{"compound": "amorphous-phase Zr2Al2O7", "system": "one He atom, guest in the most stable position of one cell, its centre 2.29 Å from the nearest atom of the empty glass, nearest guest–host pair He–O at 2.38 Å", "method": "PBE0-D3(BJ) on r2SCAN+rVV10 geometries", "remark": "not checked against measurements; a learned potential made the glass", "gas insertion energy E_ins (w.r.t. the free gas, negative for binding) [eV]": 0.19}
{"compound": "amorphous-phase SiO2", "system": "one CO2 molecule, deepest energy well in a single cell, centered 3.04 Å from the closest atom of the undisturbed matrix, with a closest O–O contact of 3.04 Å", "method": "r2SCAN+rVV10", "remark": "not checked against measurements; a learned potential made the glass", "gas insertion energy E_ins (w.r.t. the free gas, negative for binding) [eV]": -0.58, "ZPE correction to E_sol [eV]": 0.02}
{"compound": "an extra Co atom in amorphous Si3N4", "system": "charge -1, Fermi level at mid-gap, mean over cells' lowest sites", "method": "DFT-r2SCAN", "remark": "not checked against measurements; a learned potential made the glass; the guest binds to a flaw of the glass in some cells", "dissolution energy relative to bulk Co [eV]": 1.63, "formation energy with μ_Co set to the energy of an isolated Co atom [eV]": -2.99}
{"compound": "scandium trialuminide", "space_group": "Pm-3m, #221", "system": "V_Al–H complex, H adjacent to 1 Al and 2 Sc, including the cost of creating the Al vacancy, relative to gas-phase H2 and pure aluminum", "method": "RPBE on rescaled r2SCAN geometries", "remark": "not checked against measurements", "energy of solution ΔE_sol (ZPE not included) [eV]": 1.59, "ZPE-corrected solution energy (ZPE from r2SCAN) [eV]": 1.61}
{"compound": "nickel monosilicide", "space_group": "Pnma, #62", "system": "aluminum at the silicon position (Al_Si)", "method": "RPBE on r2SCAN geometries", "remark": "not checked against measurements", "defect formation energy of dissolved Al, chemical potentials fixed by bulk Al and bulk Si [eV]": -0.18}
{"compound": "hydrogen-containing amorphous carbon (36 at.% H, cell formula C96H54)", "system": "one Cl2 molecule, guest in the most stable position of one cell, its centre 1.62 Å from the nearest atom of the empty glass, nearest guest–host pair Cl–H at 2.01 Å", "method": "r2SCAN+rVV10", "remark": "not checked against measurements; the glass is a bond-switching model; for the intact gas, which may also react with the glass", "gas insertion energy E_ins (w.r.t. the free gas, negative for binding) [eV]": 1.59, "ZPE correction to E_sol [eV]": 0.04}
{"compound": "titanium trialuminide", "space_group": "I4/mmm, #139", "system": "V_Ti–H complex, H adjacent to 1 Ti and 3 Al, including the cost of creating the Ti vacancy, relative to gas-phase H2 and pure titanium", "method": "r2SCAN+rVV10 on rescaled r2SCAN geometries", "remark": "not checked against measurements; a site further from the vacancy may bind it more", "energy of solution ΔE_sol (ZPE not included) [eV]": 2.96, "ZPE-corrected solution energy (ZPE from r2SCAN) [eV]": 2.99}
{"compound": "amorphous hydrogenated silicon with 10 at.% hydrogen content (simulated as H12Si108)", "system": "one CO2 molecule, guest in the most stable position of one cell, its centre 2.8 Å from the nearest atom of the empty glass, nearest guest–host pair O–Si at 2.87 Å", "method": "r2SCAN on r2SCAN+rVV10 geometries", "remark": "not checked against measurements; a learned potential made the glass; for the intact gas, which may also react with the glass", "gas insertion energy E_ins (w.r.t. the free gas, negative for binding) [eV]": 0.93}
{"compound": "Si40O40N18C10H14 model of amorphous SiOCN with 11 at.% hydrogen", "system": "one NH3 molecule, guest in the most stable position of one cell, its centre 2.25 Å from the nearest atom of the empty glass, nearest guest–host pair H–O at 2.10 Å", "method": "r2SCAN on r2SCAN+rVV10 geometries", "remark": "not checked against measurements; the glass is a bond-switching model", "gas insertion energy E_ins (w.r.t. the free gas, negative for binding) [eV]": -0.46}
{"compound": "PtAl2", "space_group": "Fm-3m", "system": "N trapped at a vacancy of Al, N next to 4 Al, one Pt atom moved from its own site to a site of Al, including the vacancy's formation, N taken from N2 gas, removed Al referred to the pure element", "method": "PBEsol on rescaled r2SCAN geometries", "remark": "not checked against measurements", "energy of solution ΔE_sol (ZPE not included) [eV]": 2.46, "ZPE-corrected solution energy (ZPE from r2SCAN) [eV]": 2.47}
{"compound": "tungsten carbide", "space_group": "P-6m2, #187", "system": "lithium interstitial (Li_i)", "method": "DFT-r2SCAN", "remark": "not checked against measurements", "dissolution energy of Li, referenced to bulk Li [eV]": 2.54}
{"compound": "an extra Cu atom in amorphous SiO2 of ordinary density, built by bond switching", "system": "charge +2, Fermi level at mid-gap, mean over cells' lowest sites", "method": "DFT-r2SCAN", "remark": "not checked against measurements; the glass is a bond-switching model", "dissolution energy relative to bulk Cu [eV]": 4.86, "formation energy with μ_Cu set to the energy of an isolated Cu atom [eV]": 0.96}
{"compound": "molybdenum", "space_group": "Im-3m, #229", "system": "one carbon atom captured by a single vacancy, C 5-fold coordinated to Mo, vacancy creation included, relative to C in diamond", "method": "RPBE on rescaled r2SCAN geometries", "remark": "not checked against measurements", "energy of solution ΔE_sol (ZPE not included) [eV]": 2.53}
{"compound": "extra Ga atom in PSG with P:Si = 1:8", "system": "q = +1, EF = Eg/2 above the VBM, average of the lowest-energy sites of all cells", "method": "DFT-r2SCAN", "remark": "not checked against measurements; the glass is a bond-switching model", "dissolution energy relative to bulk Ga [eV]": 0.63, "formation energy with μ_Ga set to the energy of an isolated Ga atom [eV]": -2.21}
{"compound": "Tl atom dissolved interstitially in amorphous InGaZnO4", "system": "q = +1, EF = Eg/2 above the VBM, average of the lowest-energy sites of all cells", "method": "PBEsol on r2SCAN geometries", "remark": "not checked against measurements; a learned potential made the glass; charge or spin leaves the guest in some cells; this method may prefer other sites", "dissolution energy relative to bulk Tl [eV]": -1.28, "formation energy with μ_Tl set to the energy of an isolated Tl atom [eV]": -3.66}
{"compound": "IrAl", "space_group": "Pm-3m, #221", "system": "V_Ir–P complex, P adjacent to 8 Al and 6 Ir, including the cost of creating the Ir vacancy, relative to gas-phase P2 and pure iridium", "method": "r2SCAN+rVV10 on rescaled r2SCAN geometries", "remark": "not checked against measurements; the real crystal is probably full of vacancies, unlike this ideal one", "energy of solution ΔE_sol (ZPE not included) [eV]": 2.58, "ZPE-corrected solution energy (ZPE from r2SCAN) [eV]": 2.60}